Computed values

Q: What does DFT (r2SCAN) give for an In atom (bonded to 4 O; 3.51 Å from the defect) at interstitial H (charge -1; as H on metal; nearest metals In at 1.7 Å, Ga at 1.9 Å, Ga at 2.9 Å, In at 3.4 Å and In at 3.5 Å) in amorphous InGaZnO4 (remark: not checked against measurements; a learned potential made the glass; usually not the lowest form at this charge; without the cell's charged background, about 0.2 eV higher per unit of positive charge; with the core hole its sign may differ)?
A: The initial-state In 1s binding-energy shift (relative to its element's mean in the defect-free film) is 0.08 eV and the initial-state In 1s binding-energy shift (relative to the same atom without the defect) is -0.01 eV.